Computed values

Compound  Space group  Case  Functional  Calculated band gap [eV]
Mg2AuInS4  I-42m  +2% biaxial strain in the (001) plane  HSE06 hybrid DFT  2.21
rhombohedral Co2CrGaO6  R3  +0.8% biaxial strain in the (0001) plane  vdW-DF-C09  0.29